one additional Ar atom incorporated in an amorphous WSi₂ matrix, in one cell, at the highest saddle of the easiest endless path, with nearby atoms Si 2.39, W 2.39, Si 2.80 Å away, without zero-point energy | RPBE on rescaled r²SCAN geometries (remark: not checked against measurements; a cell of the glass isn't fully settled; the settled glass's own saddles weren't calculated, which makes the barrier unsure; the chain of hops may not join up in DFT; for H in metallic glasses such barriers are mostly above the measured ones; a learned potential made the glass) | EP per atom, from Ar gas 10.02 eV
an extra Cl atom in amorphous Ru70Ta30, in one cell, at the highest saddle of the easiest endless path, with nearby atoms Ru 2.29, Ru 2.37, Ta 2.38, Ta 2.42, Ru 2.48, Ru 2.68, Ta 3.01 Å away, without zero-point energy | r²SCAN (remark: not checked against measurements; for H in metallic glasses such barriers are mostly above the measured ones; a learned potential made the glass) | overall activation barrier per atom for permeation from Cl₂ in the gas phase 2.75 eV | activation energy for diffusion Qd 2.28 eV
one additional F atom incorporated in an amorphous W₂C matrix, mean over cells, without zero-point energy | PBEsol on rescaled r²SCAN geometries (remark: not checked against measurements; the search's rougher settings may have chosen the wrong site or path; the chain of hops may not join up in DFT; an unconverged hop may be higher; for H in metallic glasses such barriers are mostly above the measured ones; a learned potential made the glass) | overall activation barrier per atom for permeation from F₂ in the gas phase 0.99 eV